According to PBE, a neutral vacancy on the Ga sublattice (VGa) in LuIn2GaO6 in R3 (40-atom supercell, referenced to the pure elements) has a formation energy E_f of 9.26 eV.
According to PBE, NiCuAl in I4mm has an average volume per atom of 12.2 Å^3/atom.
According to HSE06, rhombohedral bismuth iodide has a calculated VBM–CBM gap of 3.02 eV. In the lab, BiI3 (R-3) shows an optical gap of 1.81 eV (298 K, absorption edge, 200 um thick, optical transmission).
According to r2SCAN, ordered Ge0.25Si0.75 (010) in Pmn21 (film thickness: 7.8 Å, termination: H) has an E_vac − E_CBM of 3.48 eV.
At the AM05 level, neutral H in an interstitial position (H_{i}) in hcp palladium in P63/mmc (36-atom supercell, referenced to the pure elements) (remark: doubtful: it includes the strain energy of another functional's geometry) shows a formation energy E_f of -0.44 eV.
According to MACE-MPA-0 (machine-learned potential), As on the P site (AsP) in hexagonal lithium phosphide (1-in-18 doping, with +2% equibiaxial strain parallel to (0001)) has a substitution energy E_sub of 0.02 eV.
At the r2SCAN+D3(BJ) level, ordered Mg0.5Zn0.5O in P3m1 shows a calculated widest DOS gap near the Fermi level EF of 2.999 eV and a calculated energy separation between the highest filled and lowest empty states of 2.999 eV. Measurements on Mg0.5Zn0.5O (alloy) find a band gap of 4.5 eV (film).
At the PBE level, ordered GaP0.6As0.4 (100) in I-4m2 (thickness t = 5.9 Å) shows an E_vac − E_VBM of 5.17 eV.